PtBa6 (space group Pnma) by r2SCAN meta-GGA => formation energy per atom -0.3 eV/atom
RhBi24Sb7S48 (space group P1) by r2SCAN+rVV10 => formation energy per atom -0.4 eV/atom
PdCuPbSe3 (space group P212121) by r2SCAN meta-GGA => volume per atom 23 Å³/atom
Bi2CaTe4 (space group R-3m) by HSE06 hybrid DFT => calculated minimum vertical gap between the valence and conduction bands 1.42 eV, calculated band gap including spin-orbit coupling 0.37 eV
GaMn3C (space group Pm-3m) by r2SCAN+rVV10 => modulus of rigidity (G) 71 GPa, modulus of elasticity in tension 178 GPa
MgAg2SiTe4 (space group I-4) by r2SCAN+rVV10 => calculated minimum vertical gap between the valence and conduction bands 1.33 eV
RuCd8Hg7Te8S8 (space group P1) by HSE06 hybrid DFT => calculated E_g 0.4 eV
L12 Ni3Mn by r2SCAN meta-GGA => lowest antisite pair formation energy 1.05 eV